## Ni3CoSi8 in No. 221, uniaxially strained by -0.75% along [110]
LDA results
D(E) averaged from about 0.4 eV below to about 0.4 eV above E_F: 0.169 states/eV per atom
strain energy E_s: 0.518 meV/atom
uniaxial normal stress (compression negative): -1.708 GPa